Calculated properties

1. tetragonal SiO2 (P41212, tetragonal), tetragonal α-cristobalite, [110] tension, other five stress components relaxed: DFT-r2SCAN (remark: past the first instability in r2SCAN) strain energy at 7.5% tensile strain 15.0 meV per atom, strain energy at 10% tensile strain 27.2 meV per atom, strain energy at 12.5% tensile strain 43.2 meV per atom, strain energy at 13.1% tensile strain 47.9 meV per atom, strain energy at 13.8% tensile strain 52.7 meV per atom, strain energy at 14.4% tensile strain 57.9 meV per atom
2. SiH(NMe2)3 adsorbed on bare Pd(111), coverage 0.95 per nm², intact: r2SCAN+rVV10 (remark: partly dissociated, with a bond stretched by over 18%; at best metastable, as a reacted form is lower in r2SCAN+rVV10) q_ads (Bader, net) 0.43 e, ΔΦ -1.44 eV
3. amorphous indium gallium oxide with an atomic In:Ga ratio of 1:5, O atom (bonded to 1 In and 2 Ga; 2.70 Å from the defect) at an O vacancy (charge +2; the missing O was bonded to 3 Ga; nearest metals Ga at 2.2 Å, Ga at 2.3 Å, Ga at 2.3 Å, Ga at 3.4 Å and In at 3.4 Å): HSE06 on r2SCAN geometries (remark: such values missed their lab check; a learned potential made the glass) C_Q(¹⁷O) 6.20 MHz
4. hydroxylated m-ZrO2(-111) at a bridging OH coverage of 4.5 nm⁻², Zr atom (bonded to 4 N, and to 2 O of the surface) of intact adsorbed Zr(NMe2)4, adsorbed at a surface density of 0.75 × 10¹⁴ per cm²: r2SCAN ΔSCF on r2SCAN+rVV10 geometries (remark: not checked against measurements; a bond of the surface opens; less sure for a transition metal in a compound) ΔEB(Zr 3d5/2) vs. Zr bonded to 4 N in the free Zr(NMe2)4 molecule 0.35 eV, initial-state part of the Zr 3d5/2 shift (relative to Zr bonded to 4 N in gaseous Zr(NMe2)4) 1.39 eV, final-state (screening) part of the Zr 3d5/2 shift (relative to Zr bonded to 4 N in gaseous Zr(NMe2)4) -1.04 eV
5. α-Al2O3, nickel incorporated on the aluminum sublattice (NiAl), total magnetic moment 0 μB for q = +1 and 1 μB for q = 0: DD-r2SCAN (remark: a lower electronic state was found; such values missed their lab check) vertical emission energy for radiative capture of an electron by the defect in charge state +1 6.90 eV, vertical photoionization energy for electron emission from charge state 0 9.52 eV, vertical emission energy for radiative capture of a hole by the defect in charge state 0 0.63 eV, vertical optical ionization energy, hole to the valence band, initial charge state +1 3.25 eV
6. reaction (CH3)2NNH2* → CH3N(CH2)NH2* + H* on Mo(110) with 1.1 toluene per nm² preadsorbed, simulation cell of 1.75 nm² in the surface plane: optB88-vdW//rev-vdW-DF2 (remark: the same calculation in rev-vdW-DF2 missed its lab check on clean surfaces' barriers; any barrier to entering the layer is left out) transition-state energy referenced to the vapor-phase reactant -1.05 eV
7. clean Au(111), ordered monolayer of the sulfonic acid C10H5F17O3S (R-SO3H → RSO3* + ½ H2, R = 1H,1H,2H,2H-perfluorodecyl): rev-vdW-DF2 (remark: not checked against measurements; without the herringbone reconstruction; a small difference, which magnifies errors) differential reaction energy per molecule from 2.29 to 2.75 molecules/nm² (negative = favorable) -1.5 eV, differential reaction energy per molecule from 2.75 to 3.43 molecules/nm² (negative = favorable) -1.1 eV
8. amorphous indium gallium oxide with an atomic In:Ga ratio of 2:1, O atom (neighbours Ga at 2.07 Å (which has 6 O), In at 2.11 Å (6 O), In at 2.14 Å (6 O), In at 2.42 Å (7 O); 3.67 Å from the defect) at an O vacancy (charge +2; the missing O was bonded to 2 In and 2 Ga; nearest metals In at 1.8 Å, Ga at 2.1 Å, In at 2.2 Å, Ga at 2.6 Å and Ga at 3.4 Å): HSE06 ΔSCF on r2SCAN geometries (remark: not checked against measurements; a learned potential made the glass; includes a lasting rearrangement of the glass; without the cell's charged background, about 0.2 eV higher per unit of positive charge) ΔEB(O 1s) with respect to the pristine-film O average -1.03 eV
9. amorphous-phase Hf2Si2O5N2, reaction Si-O + H2 → Si-H + H-O of one molecule with one Si-O bond, at one 1.63 Å bond picked for a low product, with the attacked Si bonded to 1 O and 3 N, and the leaving O to 1 Si and 2 Hf at angles of 123° and 126° to the bond: PBE0-D3(BJ) on r2SCAN+rVV10 geometries (remark: not checked against measurements; a learned potential made the glass; the search is unsure in glasses with a metal) encounter complex energy relative to the infinitely separated molecule and glass -0.25 eV
10. amorphous In-Ga-Zn oxide (In:Ga:Zn = 3:1:1), In atom (bonded to 6 O; 3.57 Å from the defect) at an O vacancy (charge 0; the missing O was bonded to 1 In and 2 Ga; nearest metals In at 1.4 Å, Ga at 1.8 Å, Ga at 2.3 Å, In at 3.5 Å and In at 3.5 Å): DFT-r2SCAN (remark: not checked against measurements; a learned potential made the glass; it may ionize in a larger cell; with the core hole its sign may differ) In 1s binding energy shift in the initial-state approximation, relative to the In mean in the pristine film 0.04 eV, initial-state contribution to the In 1s binding energy shift, referenced to the same atom with no defect present 0.09 eV
11. thermal ALD of Ti5Si3 on Si/Ti-terminated Ti5Si3(0001) from Ti(C6H6)2, then Si2H6, doses: 10 Pa for 2 s then 100 Pa for 10 s, with 5 s purges: a mean-field microkinetic model on optB88-vdW//rev-vdW-DF2 (worse than guessing on published processes) (remark: this model missed its lab check; growth from the precursor alone may be false; the model has no sink for the precursor's carbon, so any that stays limits growth; no growth of Ti5Si3, with solid SiC favoured; that may be false, as this functional puts deposition too far uphill) net Si loading per cycle at T = 300 °C 0.00 atoms/nm², net Ti loading per cycle at T = 300 °C 0.00 atoms/nm², net Si loading per cycle at T = 400 °C 0.00 atoms/nm², net Ti loading per cycle at T = 400 °C 0.00 atoms/nm²
12. Ge–Ge bond-breaking reaction between water and Ge(OH)3-GeH3 (a cluster representing germanium) under aqueous conditions with NH3 as the assisting species, explicit solvation by 3 further H2O, 1 mol dm⁻³ etchant, by an associative mechanism: r2SCAN-D4/SMD//B3LYP-D4 (remark: this method missed its lab check; ωB97M-V's barriers for Ge and SiGe are far above those from measured etch rates) ΔG‡(25 °C, largest rise from reactants or any earlier minimum) 94.1 kJ/mol, log10 of the pseudo-first-order Eyring rate constant per bond in s⁻¹ at 25 °C and 1 mol/L etchant -3.7